First-principles data

LaZrTe3 [C2/m]
functional: r2SCAN+rVV10
shortest Zr–Te distance: 2.90 Å
shortest La–Te distance: 3.15 Å

kyawthuite (BiSbO4)
functional: r²SCAN
shortest Sb–O distance: 1.96 Å
shortest Bi–O distance: 2.27 Å

orthorhombic SnNi2Ti2 [#65]
functional: r²SCAN
nearest-neighbour Ni–Ni distance: 2.38 Å
shortest Ni–Sn distance: 2.52 Å
shortest Ti–Ni distance: 2.55 Å

monoclinic Be2TlRbF8 [#12]
functional: r²SCAN
shortest Be–F distance: 1.48 Å
shortest Tl–F distance: 2.16 Å
shortest Rb–F distance: 2.87 Å

triclinic C11H11N3S2 [#2]
functional: r2SCAN+rVV10
shortest H–N distance: 1.03 Å
shortest C–H distance: 1.08 Å
shortest C–N distance: 1.31 Å
nearest-neighbour C–C distance: 1.36 Å
shortest C–S distance: 1.68 Å

tetragonal In5AgLa [#123]
functional: r²SCAN
shortest Ag–In distance: 2.88 Å
nearest-neighbour In–In distance: 3.09 Å
shortest La–In distance: 3.33 Å

orthorhombic Zn2Au2Ti [#63]
functional: r²SCAN
shortest Au–Zn distance: 2.68 Å
shortest Ti–Au distance: 2.69 Å
nearest-neighbour Zn–Zn distance: 2.70 Å

rhombohedral HgLi3Na3Cl8 [#166]
functional: r²SCAN
shortest Li–Cl distance: 2.62 Å
shortest Hg–Cl distance: 2.68 Å
shortest Na–Cl distance: 2.78 Å

rhombohedral In3MnNa3Br8 [#166]
functional: r2SCAN+U+rVV10
shortest Mn–Br distance: 2.73 Å
shortest Na–Br distance: 2.93 Å
shortest In–Br distance: 3.27 Å

orthorhombic Pt4RhLa [#65]
functional: r²SCAN
shortest Rh–Pt distance: 2.66 Å
shortest La–Pt distance: 3.11 Å

triclinic Al3Ag4 [#2]
functional: r²SCAN
shortest Ag–Al distance: 2.74 Å

monoclinic DyNdNa2S4 [#10]
functional: r²SCAN
shortest Dy–S distance: 2.76 Å
shortest Nd–S distance: 2.83 Å
shortest Na–S distance: 2.90 Å

monoclinic AlRb2CsS3 [#12]
functional: r2SCAN+rVV10
shortest Al–S distance: 2.23 Å
shortest Rb–S distance: 3.25 Å
shortest Cs–S distance: 3.40 Å

trigonal V2CsSbO8 [#147]
functional: r²SCAN
shortest V–O distance: 1.61 Å
shortest Sb–O distance: 1.97 Å
shortest Cs–O distance: 3.22 Å

monoclinic ThBaCs2S4 [#10]
functional: r2SCAN+rVV10
shortest Th–S distance: 2.76 Å
shortest Ba–S distance: 3.11 Å
shortest Cs–S distance: 3.44 Å

tetragonal BiSn3Pt12 [#123]
functional: r²SCAN
nearest-neighbour Pt–Pt distance: 2.82 Å
shortest Pt–Sn distance: 2.83 Å
shortest Pt–Bi distance: 2.87 Å

trigonal CuTlIO6 [#149]
functional: r²SCAN
shortest I–O distance: 1.90 Å
shortest Cu–O distance: 2.04 Å
shortest Tl–O distance: 2.30 Å

tetragonal InBaLi [#139]
functional: r²SCAN
nearest-neighbour In–In distance: 2.93 Å
shortest Li–In distance: 2.94 Å
shortest Ba–In distance: 3.66 Å

Y5Ru3 [I4/mcm]
functional: r²SCAN
nearest-neighbour Ru–Ru distance: 2.44 Å
shortest Y–Ru distance: 2.89 Å

triclinic C17H15NO3 [#2]
functional: r2SCAN+rVV10
shortest H–N distance: 1.01 Å
shortest C–H distance: 1.08 Å
shortest C–O distance: 1.21 Å
nearest-neighbour C–C distance: 1.38 Å
shortest C–N distance: 1.38 Å

cubic SrGeO3
functional: r²SCAN
shortest Ge–O distance: 1.90 Å
shortest Sr–O distance: 2.69 Å

triclinic C12H15ClN4O3 [#2]
functional: r2SCAN+rVV10
shortest H–Cl distance: 1.97 Å

cubic VNbTi2 [#216]
functional: r²SCAN
shortest Ti–Nb distance: 2.81 Å
nearest-neighbour Ti–Ti distance: 2.81 Å
shortest Ti–V distance: 2.81 Å

Pt9ZnSn2 [P4/mmm]
functional: r²SCAN
nearest-neighbour Pt–Pt distance: 2.75 Å
shortest Pt–Zn distance: 2.75 Å
shortest Pt–Sn distance: 2.82 Å